Computed values

Task: estimate the mBEEF result for monoclinic AgPt2Se4 (P2/m, monoclinic).
Answer: calculated widest gap near the Fermi level 0.275 eV and calculated gap between filled and empty levels 0.275 eV

Q: What does r²SCAN+D3(BJ)-ATM give for a Bi substitutional on Se (next to 3 Ta) in trigonal MoTaS3Se (P3m1, trigonal) (1 of 6 replaced)?
A: The density of states within about 0.4 eV of the Fermi level is 0.330 states/eV per atom.

Q: What does AK13 give for orthorhombic Li2SOH2 (Pmn2_1, orthorhombic)?
A: The mean electron mass is 0.95 electron masses.

Task: estimate the GFN1-xTB (tight binding) result for wurtzite SiGe (P6_3mc, hexagonal).
Answer: bulk modulus 76 GPa